Computed values

Formula & Space group & Theory & CIE L* & CIELAB a* (+ red, − green) & b* & CIE 1976 a,b chroma \\
\hline
monoclinic Hf$_2$Ta$_2$C$_3$ & C2/m & r2SCAN & 74 & -1 & 3 & 3 \\